Simulation summary

| formula | symmetry | system | theory | remark | result |
|---|---|---|---|---|---|
| gas-phase dissociative ionization e⁻ + InMe2F → InMeF + CH3⁺ + 2 e⁻ | - | - | B2GP-PLYP-D3(BJ)//ωB97X-D3(BJ) | not checked against measurements | thermochemical threshold energy at 0 K 12.36 eV |
| pristine Ru(0001) slab | - | band of the antisymmetric C-H stretch of CH3 bonded to C (2 modes per cell) at the reacting site before the step Et* + H* → C2H6 (earlier: C2H6 dissociates at a bond to H), slab model with a cell area of 1.0 nm² | r²SCAN+rVV10 | not checked against measurements | infrared intensity (per cell, field normal to the surface) 7.5 km/mol |
| α-quartz SiO2 | P3221 | B on Si's site next to Sn on Si's site, charge 0, spin 1/2, about C1 symmetry, nucleus: Si with 4 O at 1.60 to 1.65 Å, 3.11 Å from the atom with the most spin | HSE | the isotropic part lacks core polarization | isotropic ²⁹Si hyperfine coupling a 16.2 MHz; axial ²⁹Si hyperfine coupling b (A∥ = a + 2b) -0.58 MHz |
| the Σ13 (111) twist grain boundary in fcc Cu | - | - | GGA-PBEsol | the same calculation in r2SCAN missed its lab check | grain boundary energy 0.427 J/m² |